HSE06 predicts that WAg<sub>2</sub>O<sub>4</sub> (space group Pnnm, no. 58) has a volume of 14.3 Å³ per atom. r2SCAN with the coupling to phonons predicts that LiAl7 (space group Fm-3m) (spin-orbit: if heavy) has an electronic heat capacity coefficient calculated with r2SCAN, after any correction for spin-orbit interaction of 8.74 mJ/(mol K²). Experimentally, HfB (phase not stated) has a formation enthalpy of -47 kcal/mol (298 K). r²SCAN predicts that HfB (space group I4<sub>1</sub>/amd, no. 141) has a ΔE<sub>f</sub> of -0.73 eV atom⁻¹. r²SCAN predicts that zinc-blende BeS (space group F-43m) (temperature: 300) has a highest principal lattice thermal conductivity (LTC) at 300 K from an r2SCAN phonon BTE calculation of 150.06 W/(m·K), an isotope-pure κ<sub>ph</sub> at T = 300 K, averaged over directions (BTE, r2SCAN) of 162.74 W/(m·K), a 4-phonon to total scattering rate ratio for heat-carrying modes (phonon BTE, r2SCAN, 300 K) of 5.1 %, a mean free path above which phonons carry half of the heat at 300 K (Boltzmann transport, r²SCAN) of 153.4 nm, a r2SCAN phonon thermal conductivity in the a direction at 300 K from Boltzmann transport theory of 150.06 W/(m·K) and a lattice thermal cond. κ<sub>latt</sub> ∥ b (T = 300 K, r2SCAN, Boltzmann eq.) of 150.06 W/(m·K). r²SCAN gives GaIn<sub>2</sub>Li<sub>3</sub>Te<sub>6</sub> (space group I-42d, no. 122) a ΔE<sub>f</sub> of -0.77 eV atom⁻¹. linear response in r2SCAN gives Ni3H2Se (space group P4/nmm) an electron-phonon coupling constant λ (r2SCAN) of 0.45. In experiments on CuGe2P3 (phase not stated), the thermal conductivity is 3.76 W/(m K) (300 K). Boltzmann equation in PET-MAD, on a structure that the potential relaxed and DFT didn't gives CuGe2P3 (space group Imm2) (temperature: 300) a directionally averaged lattice contribution to the thermal conductivity at 300 K (MLFF + BTE) of 25.74 W/(m·K), a lattice thermal conductivity along the most conductive direction at 300 K from the Boltzmann transport equation with a machine-learned potential of 26.28 W/(m·K), a lattice contribution to the thermal conductivity at 300 K, minimized over direction (Boltzmann equation, ML interatomic potential) of 25.15 W/(m·K), a max-to-min anisotropy ratio of the phonon thermal conductivity at 300 K from BTE calculations with a machine-learned force field of 1.04, a MLIP-BTE average κ<sub>lat</sub> at 300 K with no isotope scattering of 27.12 W/(m·K) and a mean frequency-normalised phonon linewidth at 300 K from MLIP-based Boltzmann transport of 1.01 %. r²SCAN predicts that Al<sub>2</sub>MgSiN<sub>4</sub> (space group Pc, no. 7) has a shear modulus G of 121 GPa and a tensile modulus of 301 GPa. r²SCAN predicts that VGaO<sub>4</sub> (space group P2<sub>1</sub>/c, no. 14) has a static dielectric constant of 7.7. Boltzmann equation in PET-MAD, on a structure that the potential relaxed and DFT didn't predicts that LiAg3Ni3O8 (space group R-3m) (temperature: 300) has a fractional contribution of the wave-like channel to κ<sub>ph</sub> at T = 300 K from the BTE using a machine-learning potential (MLP) of 2.21 %, a four-phonon scattering fraction for heat-carrying phonons at 300 K (BTE, MLIP) of 10.8 %, a thermal-conductivity-weighted median phonon mean free path at 300 K from the BTE with a machine-learning interatomic potential of 43.4 nm, a lattice thermal conductivity along the a axis at 300 K from the Boltzmann transport equation with a machine learning interatomic potential of 16.75 W/(m·K), a κ<sub>L</sub> along b at 300 K (BTE, MLIP) of 16.75 W/(m·K) and a MLIP-based BTE lattice thermal conductivity along c at 300 K of 23.82 W/(m·K). r2SCAN, at 300 K with vibrations gives HfPt<sub>2</sub>O<sub>6</sub> (space group P-31m, no. 162) a V(300 K) from r2SCAN with phonon contributions of 11.46 Å³ per atom. r2SCAN+rVV10 predicts that In<sub>4</sub>Rh<sub>3</sub>Ru (space group Im-3m, no. 229) has a volumetric mass density of 11.13 g/cm3, an energy above the convex hull of competing phases of 1 meV per atom, an energy of cohesion of 4.79 eV atom⁻¹ and a total density of states (TDOS) at E<sub>F</sub> of 0.16 per eV per atom. HSE06 gives Ge3As4 (space group Pnma) a ΔE<sub>f</sub> of -0.05 eV atom⁻¹. r2SCAN+rVV10 gives CdHgSe<sub>2</sub> (space group P-4m2, no. 115) a volume of 28.7 Å³ per atom. r²SCAN gives the Co₃MnY₂ (101̄1) surface (space group #166) (remark: perhaps lowered by a distortion) an E<sub>surf</sub> of 1.39 J m⁻². r2SCAN+rVV10 gives ZnInSbTe (space group R3m) a net spin moment of 0.00 Bohr magnetons per atom. r²SCAN predicts that SrCa3Al3Si5 (space group P3m1) has a volumetric mass density of 2.65 g/cm3, an energy above the convex hull of competing phases of 42 meV per atom, an energy of cohesion of 3.94 eV atom⁻¹ and a total density of states (TDOS) at E<sub>F</sub> of 0.33 per eV per atom. r2SCAN+rVV10 predicts that MgKH<sub>3</sub> (space group Pm-3m, no. 221) has a volumetric mass density of 1.75 g/cm3, an energy above the convex hull of competing phases of -19 meV per atom and an energy of cohesion of 2.33 eV atom⁻¹. r²SCAN predicts that Sn<sub>2</sub>TiO<sub>4</sub> (space group P4<sub>2</sub>/mbc, no. 135) has a volume of 15.4 Å³ per atom. strained cells' levels (r2SCAN, without spin-orbit coupling) gives AuZnCuSiTe<sub>4</sub> (space group I-4, no. 82) (temperature: 300, bands: hse06, carriers: electrons, doping: 19) an electron deformation potential of 5.9 eV. PBEsol gives CaTi2Ge2O9 (space group R-3c) a net spin moment of 0.00 Bohr magnetons per atom. r²SCAN gives NbZr<sub>5</sub>N<sub>5</sub>H<sub>2</sub> (space group R3m, no. 160) a net spin moment of 0.00 Bohr magnetons per atom. the bands' velocities (r2SCAN, with PBEsol's spin-orbit correction) gives BeHfSi (space group P6<sub>3</sub>/mmc, no. 194) (spin-orbit: if heavy) a ħω_p (r2SCAN, incl. any SOC correction) of 2.02 eV. r²SCAN predicts that InNiSr<sub>4</sub> (space group P-1, no. 2) (wavelength: 633, thickness: 10) has a spectrally averaged (400–700 nm) volume-normalised absorption of a small nanosphere in water of 30.3 μm² per μm³, a spectrally averaged (700–1350 nm) volume-normalised absorption of a small nanosphere in water of 7.3 μm² per μm³ and an average interband ε<sub>2</sub> from 800 to 2500 nm of 30.0. r²SCAN gives the (001) facet of LaOBr (space group P4/nmm, no. 129) an ionization potential of 7.41 eV. MPB, on r2SCAN with the gap of HSE06 gives Ag6Zn3Si5Te12 (space group R3) a minimum center-to-center spacing of two waveguides at a wavelength of 1550 nm of 1108 nm. r2SCAN+rVV10 gives AlGa<sub>2</sub>Ir<sub>2</sub>Ru<sub>2</sub>Hf (space group R3m, no. 160) a ΔE<sub>f</sub> of -0.76 eV atom⁻¹. When ZnO (wurtzite, P63mc) is measured, the thermal conductivity is 60 W/(m K) (300 K). Boltzmann equation in the hybrid HSE06 predicts that ZnO (space group F-43m, no. 216) (temperature: 300, grain: 20) has an average κ<sub>L</sub> at 300 K (HSE06, BTE) of 59.80 W/(m·K), a κ<sub>L</sub> along the lowest-κ direction at 300 K (HSE06, BTE) of 59.80 W/(m·K), an anisotropy factor κ<sub>lat</sub>(max)/κ<sub>lat</sub>(min) at T = 300 K from the BTE with the HSE06 hybrid functional of 1.00, an average fractional linewidth Γ/ω at T = 300 K from the HSE06 phonon BTE of 0.82 %, a relative weight of the Wigner coherence term in κ<sub>lat</sub> at 300 K (BTE with the HSE06 hybrid functional) of 0.66 % and an average lattice thermal conductivity at 300 K for a grain size of 20 nm (HSE06) of 11.9 W/(m·K). Measurements on MoSe2 (P63/mmc) find a density of 6.9 g/cm³ (2H) and a cohesive energy of 4.55 eV per atom (heats of formation). r2SCAN+rVV10 gives 2H-MoSe<sub>2</sub> (space group P6<sub>3</sub>/mmc, no. 194) a volumetric mass density of 6.72 g/cm3, an energy above the convex hull of competing phases of 6 meV per atom and an energy of cohesion of 4.55 eV atom⁻¹. r2SCAN+DMFT at 600 K, paramagnetic, with an assumed rate for phonons gives six-layer hexagonal RuBaO<sub>3</sub> a dc resistivity ρ at T = 600 K (DMFT) of 281 micro-ohm cm and a DFT+DMFT thermopower S(600 K) of 22 uV/K. r2SCAN+rVV10 predicts that BiGaNaSb<sub>3</sub> (space group Pnma, no. 62) (temperature: 300) has a κ<sub>L</sub> along c at 300 K (r2SCAN-BTE) of 0.38 W/(m·K). r²SCAN predicts that HfS (space group I4<sub>1</sub>md, no. 109) has a volumetric mass density of 10.23 g/cm3 and an energy above the convex hull of competing phases of 27 meV per atom.